Simulation summary

compound; symmetry; system; lab value; theory; result
(0 0 1) TeZn surface; Pmmn; film 8.6 angstroms in thickness; TeZn (F-43m): surface energy 0.56 J/m² ((110) face, fracture energy, fracture experiments); GGA-PBEsol; surface energy 0.8 J/m²
IrMn2N; P-6m2; Fe_Mn, 1/18 substitution; -; r²SCAN; substitution energy 0.7 eV
Pd3Ti; I4/mmm; Au_Pd (site 2 of 2), 1/24 substitution; -; r²SCAN; density of states within about 0.4 eV of the Fermi level 0.528 states/eV per atom
C2N2Nb3Ti; I4/mmm; Sb_Nb (next to 2 C and 4 N), 1/12 substitution; -; r²SCAN; substitution energy 6.0 eV
As3Ga3In4Sb4; P1; P_As (next to 4 In), 1/6 substitution; -; r²SCAN; "lattice constant a 4.362 Å; lattice constant b 9.763 Å; lattice constant c 10.66 Å; mean distance from the doped site to its 4 nearest neighbours 2.583 Å; change in volume per atom -0.750 %"
Co7Ge6Hf4; Im-3m; Cd_Ge, Cd doping level: 16.7%; -; r²SCAN; density of states within about 0.4 eV of the Fermi level 0.512 states/eV per atom
(1 0 0) CuLaO3 surface; P21/c; film 12.8 angstroms in thickness; -; GGA-PBEsol; computed band gap 1.0 eV
Te2As2S; R-3m; sheet, 3 layers; -; HSE12s; ionization energy 5.1 eV